First-principles data

* Ti2GeSi3 (space group C2), (100) surface, 4.2 Å film: MACE-MPA-0 (machine-learned potential) γ_surf 1.43 J m⁻²
* CGePbSi(11-20) (space group R3m), 7.6 Å slab: PET-OMat-S (machine-learned potential) γ_surf 0.79 J m⁻²
* dihafnium sulfide (Hf2S) (space group P63/mmc), (10-10)-oriented surface, 5.8 Å slab: PET-OMAD-S (machine-learned potential) γ_surf 1.99 J m⁻²
* GeSiCSn (space group P3m1), (11-20) surface, 5.6 Å film: AM05 (remark: doubtful: it includes the strain energy of another functional's geometry) γ_surf 1.04 J m⁻²
* C5HfNb2Ta2(010) (space group Imm2), 4.5 Å slab: PET-OMAD-S (machine-learned potential) γ_surf 1.76 J m⁻²
* B2CoNi(010) (space group Amm2), 7.2 Å slab: SevenNet-l3i5 (machine-learned potential) γ_surf 2.36 J m⁻²
* Mg3ZnO4 (space group P4/mmm), (110) surface, 4.2 Å film: DFT (PBE) (remark: doubtful: it includes the strain energy of another functional's geometry) γ_surf 0.90 J m⁻²
* NiAs-type SnCu (space group P63/mmc), (11-20) surface, 8.2 Å film: DFT (PBEsol) γ_surf 1.00 J m⁻²
* MoSi4W(110) (space group P4/mmm), 9.0 Å slab: PET-OMat-S (machine-learned potential) γ_surf 2.02 J m⁻²
* HfSi4Ti(010) (space group Amm2), 7.2 Å slab: DFT (PBEsol) γ_surf 2.17 J m⁻²
* titanium dioxide-B(001), 12.7 Å slab: DFT-LDA (remark: doubtful: it includes the strain energy of another functional's geometry) γ_surf 0.89 J m⁻²; vs observed: TiO2 (rutile, P42/mnm): mean surface energy 2.2 J/m² (anhydrous surface)
* ζ-C3Nb4(11-20), 7.8 Å slab: r2SCAN meta-GGA γ_surf 3.28 J m⁻²
* CuPt(11-20) (space group P-6m2), 4.1 Å slab: EAM (force field) γ_surf 2.67 J m⁻²
* CrNaSe2(11-20) (space group R-3m), 5.6 Å slab: PET-OMat-S (machine-learned potential) γ_surf 0.65 J m⁻²
* cubic gallium nitride(110), 7.9 Å slab: r2SCAN meta-GGA (remark: doubtful: it includes the strain energy of another functional's geometry) γ_surf 2.17 J m⁻²
* C2WZr(11-20) (space group P-6m2), 7.6 Å slab: DFT (PBEsol) γ_surf 2.71 J m⁻²